Computed values

Compound & Symmetry & Functional & Result \\
\hline
NiYP & P63/mmc, #194 & r2SCAN meta-GGA & magnetic moment 0.00 μ_B/atom \\
Si2P4O3F2 & C2, #5 & r2SCAN meta-GGA & volume 19.6 Å³ per atom \\